Simulation summary

formula, space group, system, theory, remark, result
the aqueous cleavage of the Ge-O bond of Ge(OH)3-OGe(OH)3 (a cluster model of GeO2) by OH⁻, -, "4 further explicit waters, etchant at 1 mol/L, associative path", ωB97M-V/C-PCM//B3LYP-D4, this method missed its lab check, "ΔG of the reactant complex vs. separated reactants (25 °C) -32.3 kJ mol⁻¹; Gibbs free energy of the first transition state (Ge-O bond formation and H transfer) relative to the separated reactants at 25 °C -20.7 kJ mol⁻¹; relative Gibbs energy of the intermediate adduct (25 °C, separated reactants taken as zero) -45.1 kJ mol⁻¹; Gibbs free energy change ΔG on going from the separated reactants to the second TS (Ge–O scission) at 25 °C -11.6 kJ mol⁻¹; G_rel of the product complex (25 °C, reference: infinitely separated reactants) -31.2 kJ mol⁻¹"
a-GaZnO (Ga:Zn = 1:2), -, "O atom (bonded to 2 Ga and 1 Zn; 3.79 Å from the defect) at interstitial H (charge +1; as a hydroxyl; nearest metals Zn at 2.3 Å, Zn at 2.4 Å, Ga at 2.6 Å, Zn at 2.7 Å and Zn at 3.1 Å)", HSE06 on r²SCAN geometries, such values missed their lab check; a learned potential made the glass; includes a lasting rearrangement of the glass, NQCC C_Q for ¹⁷O 3.99 MHz
Ta2C (ditantalum carbide), P-3m1, "F at a vacancy trap on the Ta sublattice, F next to 3 Ta", DFT-r2SCAN, "rough, from a coarse k-mesh", relaxation volume ΔV_rel 0.4 Å3
amorphous oxide with a metal composition of In:Ga:Zn = 4:1:1, -, "Ga atom (with a share of the trapped electrons; neighbours O at 1.94, 1.95, 1.97 and 2.19 Å; nearest metal In at 2.81 Å; 1.69 Å from the defect) at an O vacancy with one H 2.6 Å away (charge -1; as H on metal; the missing O was bonded to 3 In and 1 Zn; the metals nearest to the vacant site are Ga at 1.7 Å, In at 1.7 Å, In at 2.5 Å, In at 2.9 Å and Zn at 3.2 Å)", LAK ΔSCF on r²SCAN geometries, "not checked against measurements; a learned potential made the glass; metals trap two of the electrons, and in HSE06 such forms are almost never as stable as charge +1; without the cell's charged background, about 0.2 eV higher per unit of positive charge", ΔBE(Ga 2p) relative to the Ga mean in the defect-free film -0.45 eV